DFT results

Sc7NbV8O32 (C2) by r2SCAN meta-GGA => maximum local moment m_max 0.70 μ_B, saturation magnetisation μ_0M_s 0.00 T, energetic preference for ferromagnetism over the lowest-lying alternative ordering -5 meV per magnetic atom
Y₈Sc₂₃TiO₄₈ (No. 3) by r2SCAN meta-GGA (remark: the magnetic order is undecided) => maximum local moment m_max 0.65 μ_B, saturation magnetisation μ_0M_s 0.01 T, energetic preference for ferromagnetism over the lowest-lying alternative ordering 0.0 meV per magnetic atom
Sr₂LaPt (No. 62) by r2SCAN meta-GGA => maximum local moment m_max 0.03 μ_B, saturation magnetisation μ_0M_s 0.02 T, abs(P(EF)) 12 %
Bi₂₄PtSb₇Se₄₈ (No. 8) by r²SCAN+rVV10 (remark: the magnetic order is undecided) => maximum local moment m_max 0.33 μ_B, saturation magnetisation μ_0M_s 0.00 T, energetic preference for ferromagnetism over the lowest-lying alternative ordering 0.0 meV per magnetic atom